Computed values

SnAg3Ge4P6 (No. 121); r²SCAN with the gap of HSE06, with independent particles; thin-film extinction coefficient (k) at λ = 365 nm: 2.36; 365 nm refractive index (RI) of the film: 4.12
Os3PtCu (P-3m1); r²SCAN, with independent particles; thin-film extinction coefficient (k) at λ = 365 nm: 3.94; 365 nm refractive index (RI) of the film: 3.16
Bi6CaS4 (No. 164); r²SCAN, with independent particles; thin-film extinction coefficient (k) at λ = 365 nm: 2.71; 365 nm refractive index (RI) of the film: 3.62
Sn2Ag3Ge3P6 (No. 217); r²SCAN with the gap of HSE06, with independent particles; thin-film extinction coefficient (k) at λ = 365 nm: 2.65; 365 nm refractive index (RI) of the film: 3.81